CH₃CH₂CH adsorbed at the Al-terminated γ-TiAl(110) surface; rev-vdW-DF2; net charge of the adsorbed species by Bader analysis -1.46 e; change in work function due to adsorption of one adsorbate per 1.37 nm² -0.32 eV; ω_max of the adsorbate (harmonic) 3005 1/cm
iPrOH adsorbed on β-Si3N4(0001) with 6.0 NH2 and 6.0 NH per nm², coverage 0.67 per nm², intact; r2SCAN+rVV10; net charge of the adsorbed species by Bader partitioning -0.05 e; vacuum level shift upon adsorption 0.37 eV
Pt(MeCp)Me3 adsorbed on hydroxylated monoclinic HfO2(-111), with 2.3 terminal OH and 2.3 bridging OH per nm², coverage 0.76 per nm², intact; r2SCAN+rVV10; net charge of the adsorbed species by Bader partitioning 0.04 e; vacuum level shift upon adsorption -0.58 eV
ethylene glycol adsorbed on hydroxylated α-Al2O3(0001), with 15.3 bridging OH per nm², coverage 0.73 per nm², intact; r2SCAN+rVV10; net charge of the adsorbed species by Bader partitioning -0.04 e; vacuum level shift upon adsorption 0.04 eV
atomic Cl adsorbed on fluorinated bixbyite Y2O3(111), with 9.3 F per nm², coverage of 0.52 nm⁻²; r2SCAN+rVV10 (remark: a self-trapped state could be lower; the gap nearly closes, so it's sensitive to the cell and method; one of several forms of this termination); net charge of the adsorbed species by Bader partitioning -0.67 e; vacuum level shift upon adsorption 1.11 eV; absolute Hirshfeld spin moment of the adsorbate 0.13 μB
MeSO3H adsorbed on Ru(0001), with a quarter layer of O in hcp hollows (2×2), not dissociated, surface concentration 0.99E14 cm-2; r2SCAN+rVV10 (remark: at best metastable, as a reacted form is lower in r2SCAN+rVV10); net charge of the adsorbed species by Bader partitioning 0.01 e; ΔWF on adsorption -0.08 eV
CH₂C(C)CH adsorbed on Si-terminated t-MoSi₂(112); rev-vdW-DF2 (remark: the surface itself rearranges); net charge of the adsorbed species by Bader analysis -2.99 e; change in work function due to adsorption of one adsorbate per 1.24 nm² -0.19 eV; ω_max of the adsorbate (harmonic) 3035 1/cm
pyrrole adsorbed on bare NiSi(010), in the setting Pnma, whose b is the shortest axis, coverage 0.89 per nm², intact; r2SCAN+rVV10 (remark: the thin slab distorts; the surface is metastable, as it has a lower form); net charge of the adsorbed species by Bader partitioning -1.47 e; ΔWF on adsorption -1.11 eV
2-butyne adsorbed on α-cristobalite SiO2(101) with 4.9 single silanols per nm², not dissociated, surface concentration 0.61E14 cm-2; r2SCAN+rVV10; net charge of the adsorbed species by Bader partitioning 0.05 e; vacuum level shift upon adsorption -0.20 eV
Al(C₂H₅)₃ adsorbed on the C₂H₅-precovered (3.2 nm⁻²), Al/Ni-terminated NiAl(110) surface, surface cell area 0.94 nm²; rev-vdW-DF2; net charge of the adsorbed species by Bader analysis -0.18 e; adsorption-induced work function shift Δφ -0.27 eV; ω_max of the adsorbate (harmonic) 3019 1/cm
CH₃CNCH₂ on the mixed cobalt/silicon-terminated CoSi₂ (110) surface; rev-vdW-DF2; net charge of the adsorbed species by Bader analysis -1.22 e; change in work function due to adsorption of one adsorbate per 1.21 nm² -0.58 eV; ω_max of the adsorbate (harmonic) 3044 1/cm
hexafluoroacetylacetone (enol) adsorbed on bare monoclinic WO3(001), coverage 0.92 per nm², intact; r2SCAN+rVV10; net charge of the adsorbed species by Bader partitioning 0.01 e; vacuum level shift upon adsorption -0.48 eV
TaH* on Si-terminated TaSi₂(101̄2); rev-vdW-DF2 (remark: the surface itself rearranges); net charge of the adsorbed species by Bader analysis 0.22 e; change in work function due to adsorption of one adsorbate per 1.53 nm² -0.28 eV; ω_max of the adsorbate (harmonic) 1340 1/cm
SiMe3(NHSiMe3) adsorbed on bare Pt(111), not dissociated, surface concentration 0.94E14 cm-2; r2SCAN+rVV10 (remark: at best metastable, as a reacted form is lower in r2SCAN+rVV10); net charge of the adsorbed species by Bader partitioning 0.10 e; ΔWF on adsorption -0.74 eV
Ti(N(CH3)2)CpN adsorbed on N/Ti-terminated TiN(100); rev-vdW-DF2; net charge of the adsorbed species by Bader analysis -0.60 e; change in work function due to adsorption of one adsorbate per 1.34 nm² 0.16 eV; ω_max of the adsorbate (harmonic) 3158 1/cm
SiHF adsorbed on Si-terminated ZrSi2(021) (axes c < a < b); rev-vdW-DF2; net charge of the adsorbed species by Bader analysis -0.05 e; change in work function due to adsorption of one adsorbate per 0.92 nm² 0.06 eV; ω_max of the adsorbate (harmonic) 2100 1/cm
SiMe3(NHSiMe3) adsorbed on hydroxylated wurtzite ZnO(10-10), with 3.0 terminal OH, 3.0 bridging OH and 3.0 H2O per nm², not dissociated, surface concentration 0.75E14 cm-2; r2SCAN+rVV10; net charge of the adsorbed species by Bader partitioning 0.05 e; vacuum level shift upon adsorption -0.16 eV
Si(nPr)(OMe)3 adsorbed on hydroxylated monoclinic ZrO2(-111), with 4.5 bridging OH per nm², coverage 0.75 per nm², intact; r2SCAN+rVV10 (remark: a bond of the surface opens); net charge of the adsorbed species by Bader partitioning 0.07 e; vacuum level shift upon adsorption -0.71 eV
H2 adsorbed on 4H-SiC(0001), with one OH on each top Si atom, coverage 1.02 per nm², intact; r2SCAN+rVV10 (remark: an idealized termination); net charge of the adsorbed species by Bader partitioning 0.00 e; vacuum level shift upon adsorption 0.01 eV
one more PF₃ adsorbate on an Ir(111) slab preloaded with 2.9 PF₃ per nm², surface cell area 1.03 nm²; rev-vdW-DF2; net charge of the adsorbed species by Bader analysis 0.15 e; adsorption-induced work function shift Δφ -0.06 eV; ω_max of the adsorbate (harmonic) 839 1/cm
CHCO on the (321) surface of molybdenum; rev-vdW-DF2; net charge of the adsorbed species by Bader analysis -1.60 e; change in work function due to adsorption of one adsorbate per 1.11 nm² 0.08 eV; ω_max of the adsorbate (harmonic) 2936 1/cm
HfCp(NMe2)3 adsorbed on W(110), with half a layer of O in threefold hollows (2×1), not dissociated, surface concentration 0.88E14 cm-2; r2SCAN+rVV10 (remark: at best metastable, as a reacted form is lower in r2SCAN+rVV10); net charge of the adsorbed species by Bader partitioning 0.27 e; ΔWF on adsorption -1.62 eV
NO/rutile SnO₂(110), hydroxylated (terminal OH: 4.7 nm⁻², bridging OH: 4.7 nm⁻²), not dissociated, surface concentration 0.78E14 cm-2; r2SCAN+rVV10 (remark: the gap nearly closes, so it's sensitive to the cell and method); net charge of the adsorbed species by Bader partitioning 0.03 e; vacuum level shift upon adsorption -0.14 eV; absolute Hirshfeld spin moment of the adsorbate 0.91 μB
InCl3 adsorbed on bare cubic TaN(100), distorted, coverage 0.65 per nm², intact; r2SCAN+rVV10 (remark: partly dissociated, with a bond stretched by over 18%; the thin slab distorts; the surface is metastable, as it has a lower form; at best metastable, as a reacted form is lower in r2SCAN+rVV10); net charge of the adsorbed species by Bader partitioning -1.36 e; ΔWF on adsorption 0.39 eV
Al(Me-amd)I adsorbed on Al/Sc-terminated Al3Sc(111), Me-amd: N,N'-dimethylacetamidinate; rev-vdW-DF2; net charge of the adsorbed species by Bader analysis -0.26 e; change in work function due to adsorption of one adsorbate per 1.16 nm² -0.73 eV; ω_max of the adsorbate (harmonic) 3054 1/cm
BF₃/Si(111):CH₃, with each top-layer Si bonded to a single CH₃, not dissociated, surface concentration 0.87E14 cm-2; r2SCAN+rVV10 (remark: at best metastable, as a reacted form is lower in r2SCAN+rVV10); net charge of the adsorbed species by Bader partitioning -0.03 e; vacuum level shift upon adsorption 0.08 eV
SiH₃SiH₂ on the (111) surface of nickel; rev-vdW-DF2 (remark: some starts fell apart, so it may be short-lived); net charge of the adsorbed species by Bader analysis 0.26 e; change in work function due to adsorption of one adsorbate per 0.85 nm² -0.61 eV; ω_max of the adsorbate (harmonic) 2174 1/cm
Zr(NEtMe)4 adsorbed on bare Cu2O(111), not dissociated, surface concentration 0.81E14 cm-2; r2SCAN+rVV10 (remark: the surface is metastable, as it has a lower form); net charge of the adsorbed species by Bader partitioning 0.20 e; vacuum level shift upon adsorption -1.15 eV
SiHF₂ on Si-terminated RhSi(011) (MnP prototype, axes b < a < c); rev-vdW-DF2; net charge of the adsorbed species by Bader analysis 0.18 e; change in work function due to adsorption of one adsorbate per 1.58 nm² 0.22 eV; ω_max of the adsorbate (harmonic) 1454 1/cm
SiI₄/C54-TiSi₂(001) adsorption system with a bare substrate, not dissociated, surface concentration 0.64E14 cm-2; r2SCAN+rVV10 (remark: partly dissociated, with a bond stretched by over 18%; the thin slab distorts; the surface is metastable, as it has a lower form; at best metastable, as a reacted form is lower in r2SCAN+rVV10; a bond of the surface opens); net charge of the adsorbed species by Bader partitioning -1.06 e; ΔWF on adsorption 0.66 eV
CCHC adsorbed on Rh(211) with an O precoverage of 19.7 nm⁻², surface cell area 1.07 nm²; rev-vdW-DF2 (remark: the surface itself rearranges; the layer rearranges into a higher form than its reference, and a lower one may exist; may include a further rebuilding of the surface); net charge of the adsorbed species by Bader analysis -0.26 e; adsorption-induced work function shift Δφ -0.18 eV; ω_max of the adsorbate (harmonic) 2984 1/cm
Co(cyclo[CCHCHCHCH])(CO)2 adsorbed on Co/Si-terminated CoSi(100); rev-vdW-DF2 (remark: some starts fell apart, so it may be short-lived); net charge of the adsorbed species by Bader analysis -0.58 e; change in work function due to adsorption of one adsorbate per 1.56 nm² -0.33 eV; ω_max of the adsorbate (harmonic) 3150 1/cm